Computed values

[r2SCAN+rVV10] NbSe8TiW2 (space group P-6m2), neutral titanium antisite on the tungsten site, supercell size: 36 atoms: mean outward relaxation of the nearest neighbours around the defect = 0.017 Å, maximum change in position of a host atom = 0.029 Å
[HSE] Sn3Ge3Si2 (space group Pmm2), Pb substituting for Sn (next to 4 Si), 1 in 12: substitution energy E_sub = 0.64 eV
[r²SCAN] GaSc3Zn2 (space group P4/mmm): unit-cell edge length a = 3.335 Å, cell parameter along the c axis = 9.982 Å, ρ = 5.016 g/cm³, average nearest-neighbor distance ⟨dNN⟩ = 2.881 Å, minimum distance between any two atoms = 2.868 Å
[r2SCAN+SOC] C8Si5W3 (space group Cm), neutral silicon antisite on the carbon site (site 4 of 8), pure-element reservoirs, 32-atom supercell (remark: doubtful: it includes the strain energy of another functional's geometry): formation enthalpy = 2.53 eV
[GGA-PBEsol] Sn5Ge2Si5 (space group Pm), Bi substituting for Sn (next to 1 Ge and 3 Sn), 1 in 10: substitution energy E_sub = 0.64 eV
[GGA-PBEsol] (10-10)-oriented AlInLa2Pd4 surface (space group P-3m1), 11.7 Å thick film (remark: doubtful): electronic DOS in a window of about ±0.2 eV centered on the Fermi energy = 0.574 states/eV per atom
[GGA-PBEsol] Mn3TaV2 (space group P4/mmm), neutral vanadium monovacancy, pure-element reservoirs, 24-atom supercell: formation enthalpy = 4.40 eV
[AM05] AgBa3O9Sb2 (space group P-3m1) (remark: doubtful: a missing or small moment may come from starting with too little spin, or none): electronic DOS in a window of about ±0.4 eV centered on the Fermi energy = 0.219 states/eV per atom
[r2SCAN+D4] AsGaInN (space group Pmc21), carbon substitutional on nitrogen, 1 in every 8 substituted: substitution energy E_sub = 2.38 eV
[SevenNet-0 (machine-learned potential)] Sc3Hf3Ti2N8 (space group R-3m): elastic tensor component C44 = 130.0 GPa, ω_max(Γ) of the simulation cell = 592.1 1/cm, excess enthalpy over a mechanical mixture of R-3m Sc3Hf5N8 and R-3m Sc3Ti5N8 = -7.407 meV per atom, Poisson's ratio νH in the Hill approximation = 0.311, longitudinal sound velocity vl (polycrystalline) = 6.983 km/s, vt (polycrystal) = 3.659 km/s
[HSE] Br2H4MgO2 (space group C2/m), neutral interstitial argon, supercell size: 27 atoms: calculated widest band gap in the vicinity of the Fermi level = 5.940 eV, calculated energy of the lowest unoccupied state relative to the highest occupied state = 5.940 eV
[SG4] (110)-oriented Heusler Cu2InZr surface, 6.7 Å thick film: electronic DOS in a window of about ±0.2 eV centered on the Fermi energy = 0.658 states/eV per atom
[r²SCAN] Mg2CdZn4O7 (space group R3m), neutral Zn vacancy (site 1 of 4), 42-atom cell, from the pure elements: formation enthalpy = 6.29 eV
[r2SCAN+D3(BJ)] C-type La2O3, niobium substitutional on lanthanum (site 1 of 2), 1 in every 16 substituted (remark: doubtful: the moment doesn't fit the electron count, so bands are partly filled on this k-mesh): total magnetic moment per cell = 1.033 μ_B, maximum local spin moment = 0.531 μ_B
[HSE12s] Al3Zr2 (space group Fdd2), titanium substitutional on zirconium, 1 in every 12 substituted: electronic DOS in a window of about ±0.4 eV centered on the Fermi energy = 0.440 states/eV per atom
[r2SCAN+SOC] In3Sn (space group Pm-3m): formation energy per atom = 0.06 eV atom⁻¹